Simulation summary

Q: What does r²SCAN give for Ba4ZnHgO6 (Cc)?
A: The electron effective mass m* is 0.51 m_e.

Q: What does r²SCAN give for Sr6AsP2At3 (C2/m) (remark: doubtful)?
A: The electron effective mass m* is 0.45 m_e.

Q: What does GGA-PBEsol give for Bi3Sb5O14 (P1, No. 1)?
A: The electron effective mass m* is 1.35 m_e.

Task: estimate the AK13 result for NaAgGa2Te4 (I-4, No. 82).
Answer: electron effective mass m* 0.26 m_e

Q: What does r²SCAN give for Pb3SrO4 (Cmmm, No. 65) (remark: doubtful: the gap is so narrow that the bands may be inverted)?
A: The electron effective mass m* is 0.10 m_e.

Q: What does r²SCAN give for KTlLiRhF6 (F-43m, No. 216)?
A: The electron effective mass m* is 2.34 m_e.

Q: What does rMS-RPBEl give for YSc3Al4O12 (Pm) (remark: doubtful)?
A: The electron effective mass m* is 3.53 m_e.

Q: What does r²SCAN give for kesterite Cu2ZnSiS4 (I-4)?
A: The electron effective mass m* is 0.25 m_e.

Task: estimate the r²SCAN result for Pb5SnSe5S (Pm, No. 6).
Answer: electron effective mass m* 0.14 m_e

Task: estimate the SOGGA result for Zn5SSe2Te2 (Cm, No. 8).
Answer: electron effective mass m* 0.09 m_e

Task: estimate the r²SCAN result for MgCd3HgSeTe4 (P1).
Answer: electron effective mass m* 0.10 m_e

Task: estimate the vdW-DF3-opt2 result for Sr2Ca2SbBiO (I4mm, No. 107).
Answer: electron effective mass m* 0.19 m_e

Q: What does r2SCAN+D3(BJ) give for Hf2ZrTiPt4S16 (C2/m, No. 12)?
A: The electron effective mass m* is 0.56 m_e.

Task: estimate the PBEsol+D3(BJ) result for Cs2KRbMg2Cd2Sb4 (Fmm2, No. 42) (remark: doubtful: the gap is so narrow that the bands may be inverted).
Answer: electron effective mass m* 0.16 m_e

Q: What does r2SCAN+rVV10 give for GaPbIO6 (P312, No. 149)?
A: The electron effective mass m* is 0.51 m_e.

Task: estimate the r²SCAN result for Rb4CdP2 (R-3m, No. 166).
Answer: electron effective mass m* 0.28 m_e

Task: estimate the r2SCAN+rVV10 result for a 2D sheet of ZrSe2 (P63mc, No. 186) (1 layer).
Answer: electron effective mass m* 0.40 m_e

Q: What does r²SCAN give for Cd3HgSeTe3 (Cm, No. 8)?
A: The electron effective mass m* is 0.05 m_e.

Task: estimate the HISS result for a 2D sheet of PdSeO3 (C2/m, No. 12) (3 layers).
Answer: electron effective mass m* 1.01 m_e

Task: estimate the r²SCAN result for Sr2Bi2Cu2S4TeSe (Amm2).
Answer: electron effective mass m* 0.31 m_e

Task: estimate the WC result for K2SCl6 (Fm-3m, No. 225).
Answer: electron effective mass m* 0.47 m_e

Q: What does GGA-PBEsol give for YInGa2Al2N6 (C2, No. 5)?
A: The electron effective mass m* is 0.22 m_e.

Task: estimate the mBJ result for Cd2STe (I-42d, No. 122).
Answer: electron effective mass m* 0.18 m_e

Task: estimate the HISS result for Sn3S4Se2 (R3, No. 146).
Answer: electron effective mass m* 0.41 m_e